PtAs2 [Pnnm] | r²SCAN | states at Fermi level with spin-orbit coupling 0.09 per eV per atom
Ba2Ag4AuZn3 [P-4m2, no. 115] | r²SCAN | states at Fermi level with spin-orbit coupling 0.45 per eV per atom
AuZr4S8 [F-43m] | r²SCAN | states at Fermi level with spin-orbit coupling 0.31 per eV per atom
Pd6AuSn [P4/mmm] | r²SCAN | states at Fermi level with spin-orbit coupling 0.69 per eV per atom
Ba2PtAuZn [P2_1/m, no. 11] | r²SCAN | states at Fermi level with spin-orbit coupling 0.63 per eV per atom
La2Sb5 [P21/m] | r2SCAN+rVV10 | states at Fermi level with spin-orbit coupling 0.04 per eV per atom
SrAg2InSn [Imm2] | r²SCAN | states at Fermi level with spin-orbit coupling 0.40 per eV per atom
Cu2PtSn [Pmmn, no. 59] | r²SCAN | states at Fermi level with spin-orbit coupling 0.37 per eV per atom
SrPdPtAl2 [P4/nmm, no. 129] | r²SCAN | states at Fermi level with spin-orbit coupling 0.45 per eV per atom
SrY3Pt8 [P3m1] | r²SCAN | states at Fermi level with spin-orbit coupling 0.58 per eV per atom
Hf2MoCu [P4/mmm, no. 123] | r²SCAN | states at Fermi level with spin-orbit coupling 0.84 per eV per atom
Ba3In2OsO9 [Immm] | r²SCAN | states at Fermi level with spin-orbit coupling 0.17 per eV per atom
Y4MgAuZn2 [R-3m, no. 166] | r²SCAN | states at Fermi level with spin-orbit coupling 0.67 per eV per atom
HfZr2 [Cmcm, no. 63] | r²SCAN | states at Fermi level with spin-orbit coupling 0.75 per eV per atom | cohesive energy with spin-orbit coupling 5.72 eV/atom
Sc4RhPt5 [C2/m, no. 12] | r²SCAN | states at Fermi level with spin-orbit coupling 0.37 per eV per atom | cohesive energy with spin-orbit coupling 5.86 eV/atom
Hf2ZrSb [Cmcm, no. 63] | r²SCAN | states at Fermi level with spin-orbit coupling 0.80 per eV per atom